reaction of PO(OH)2-OPO(OH)2 (phosphosilicate glass model cluster) with OH⁻ in water to break the P–O bond, 3 further explicit waters, etchant at 1 mol/L, an alternative to the lowest path found, direct path with no adduct by LC-ωPBE-D3(BJ)/SMD//B3LYP-D4 (remark: this method missed its lab check) → maximum Gibbs energy rise from the reactants or any minimum to a later transition state at 25 °C 125.7 kJ/mol
Ge–H oxidation in GeH(SiH3)F–H (SiGe cluster model) by H2O2(aq), 3 further explicit waters, etchant at 1 mol/L, a second alternative to the lowest path found, multistep oxidation by r²SCAN-D4/SMD//B3LYP-D4 (remark: this method missed its lab check; rough, as a constrained structure stands in for a saddle; a closed shell was kept, though an open one is lower; ωB97M-V's barriers for Ge and SiGe are far above those from measured etch rates) → maximum Gibbs energy rise from the reactants or any minimum to a later transition state at 25 °C 90.8 kJ/mol
Ge–Si bond scission in aqueous Ge(SiH3)(OH)2-SiH3, a molecular model of SiGe, by H2O with the aid of HF, 3 further explicit waters, etchant at 1 mol/L, an alternative to the lowest path found, direct path with no adduct by ωB97M-V/C-PCM//B3LYP-D4 (remark: this method missed its lab check; ωB97M-V's barriers for Ge and SiGe are far above those from measured etch rates) → maximum Gibbs energy rise from the reactants or any minimum to a later transition state at 25 °C 176.4 kJ/mol
reaction Si(OH)3-OH + H2O (Si–O cleavage, aq), 3 further explicit waters, in pure water, an alternative to the lowest path found, associative path by LC-ωPBE-D3(BJ)/SMD//B3LYP-D4 (remark: this method missed its lab check) → maximum Gibbs energy rise from the reactants or any minimum to a later transition state at 25 °C 92.5 kJ/mol
aqueous cleavage of the Si-C bond of Si(OH)3-C2H5 (a cluster model of a low-k film, as made or after a plasma) by HF, 3 further explicit waters, etchant at 1 mol/L, associative path by ωB97M-V/SMD//B3LYP-D4 (remark: this method missed its lab check) → maximum Gibbs energy rise from the reactants or any minimum to a later transition state at 25 °C 161.6 kJ/mol, log10 of the Eyring rate constant per bond (s⁻¹) at 25 °C and 1 M etchant -15.5, dilute-limit log k at 25 °C (k = second-order Eyring rate constant per bond in M⁻¹ s⁻¹) -15.5
aqueous Ge(OH)3-OGe(OH)3 + HF reaction (Ge–O cleavage, GeO2 cluster model), 3 further explicit waters, etchant at 1 mol/L, associative path by LC-ωPBE-D3(BJ)/SMD//B3LYP-D4 (remark: this method missed its lab check) → maximum Gibbs energy rise from the reactants or any minimum to a later transition state at 25 °C 35.5 kJ/mol, log10 of the Eyring rate constant per bond (s⁻¹) at 25 °C and 1 M etchant 6.6
acid-assisted hydrolytic rupture of the Si–F bond in Si(SiH3)3–F (a cluster mimicking halogen-etched silicon) by the H3O⁺ ion in aqueous media, 3 further explicit waters, etchant at 1 mol/L, direct path with no adduct by PBE0-D3(BJ)/SMD//B3LYP-D4 (remark: this method missed its lab check; a structure keeps a stray imaginary mode; rough, as its top isn't a saddle; probably too high, as the hydronium must stay beside the bond) → maximum Gibbs energy rise from the reactants or any minimum to a later transition state at 25 °C 89.3 kJ/mol, log10 of the Eyring rate constant per bond (s⁻¹) at 25 °C and 1 M etchant -2.8
aqueous cleavage of the Si-O bond of Si(OSi(OH)3)2F-OSi(OH)3 (a cluster model of SiO2) by HF2⁻, 3 further explicit waters, etchant at 1 mol/L, associative path by ωB97M-V/SMD//B3LYP-D4 (remark: this method missed its lab check) → maximum Gibbs energy rise from the reactants or any minimum to a later transition state at 25 °C 52.1 kJ/mol, log10 of the Eyring rate constant per bond (s⁻¹) at 25 °C and 1 M etchant 3.7, dilute-limit log k at 25 °C (k = second-order Eyring rate constant per bond in M⁻¹ s⁻¹) 5.9
aqueous cleavage of the Si-O bond of Si(OH)2-O in the ring Si(OH)2O(SiH2O)3 (a cluster model of SiO2) by HF with H3O⁺, 3 further explicit waters, etchant at 1 mol/L, its parts already together, associative path by ωB97M-V/SMD//B3LYP-D4 (remark: this method missed its lab check) → maximum Gibbs energy rise from the reactants or any minimum to a later transition state at 25 °C 59.2 kJ/mol, log10 of the pseudo-first-order Eyring rate constant per bond in s⁻¹ at 25 °C and 1 mol/L preassociated etchant 2.4
the aqueous cleavage of the Si-O bond of Si(OSiH3)3-OH (a cluster model of SiO2) by two HF, 3 further explicit waters, etchant at 1 mol/L, its parts already together, associative path by LC-ωPBE-D3(BJ)/SMD//B3LYP-D4 (remark: this method missed its lab check) → maximum Gibbs energy rise from the reactants or any minimum to a later transition state at 25 °C 71.0 kJ/mol, log10 of the pseudo-first-order Eyring rate constant per bond in s⁻¹ at 25 °C and 1 mol/L preassociated etchant 0.3
aqueous Si(GeH3)3-GeH3 + HF reaction (Si–Ge cleavage, SiGe cluster model), 3 further explicit waters, etchant at 1 mol/L, associative path by ωB97M-V/C-PCM//B3LYP-D4 (remark: this method missed its lab check; rough, as its top isn't a saddle; ωB97M-V's barriers for Ge and SiGe are far above those from measured etch rates) → maximum Gibbs energy rise from the reactants or any minimum to a later transition state at 25 °C 143.8 kJ/mol, log10 of the Eyring rate constant per bond (s⁻¹) at 25 °C and 1 M etchant -12.4
OH⁻ attack on a SiH(GeH3)F-GeH3 cluster representing SiGe with Si–Ge bond rupture in aqueous medium, 3 further explicit waters, etchant at 1 mol/L, an alternative to the lowest path found, associative path by LC-ωPBE-D3(BJ)/SMD//B3LYP-D4 (remark: this method missed its lab check; rough, as a constrained structure stands in for a saddle; ωB97M-V's barriers for Ge and SiGe are far above those from measured etch rates) → maximum Gibbs energy rise from the reactants or any minimum to a later transition state at 25 °C 46.4 kJ/mol
cleavage of the Si–N bond of the silicon nitride cluster model Si(NHSiH3)2F-NHSiH3 by H3PO4 in aqueous solution, 3 further explicit waters, etchant at 1 mol/L, associative path by r²SCAN-D4/SMD//B3LYP-D4 (remark: this method missed its lab check; ωB97M-V's Si-N barriers are far below those from measured etch rates) → maximum Gibbs energy rise from the reactants or any minimum to a later transition state at 25 °C 36.0 kJ/mol, log10 of the Eyring rate constant per bond (s⁻¹) at 25 °C and 1 M etchant 6.5
aqueous cleavage of the Si-O bond of Si(CH2Cl)(OH)2-OSiH3 (a cluster model of a low-k film or a silane's monolayer) by HF with H3O⁺, 3 further explicit waters, etchant at 1 mol/L, its parts already together, a second alternative to the lowest path found, associative path by PBE0-D3(BJ)/SMD//B3LYP-D4 (remark: this method missed its lab check; the vibrations don't confirm a saddle) → maximum Gibbs energy rise from the reactants or any minimum to a later transition state at 25 °C 81.9 kJ/mol
aqueous Ge(OH)3-OGe(OH)3 + H2SO4 reaction (Ge–O cleavage, GeO2 cluster model), 3 further explicit waters, etchant at 1 mol/L, its parts already together, associative path by ωB97M-V/C-PCM//B3LYP-D4 (remark: this method missed its lab check) → maximum Gibbs energy rise from the reactants or any minimum to a later transition state at 25 °C 34.3 kJ/mol, log10 of the pseudo-first-order Eyring rate constant per bond in s⁻¹ at 25 °C and 1 mol/L preassociated etchant 6.8
aqueous oxidation of the Si-Si bond of Si(OH)-Si under the dimer of a nine-atom cage cut from Si(100) and capped with H (a cluster model of silicon) by peracetic acid, 3 further explicit waters, etchant at 1 mol/L, an alternative to the lowest path found, one-step oxidation by ωB97M-V/SMD//B3LYP-D4 (remark: this method missed its lab check) → maximum Gibbs energy rise from the reactants or any minimum to a later transition state at 25 °C 80.8 kJ/mol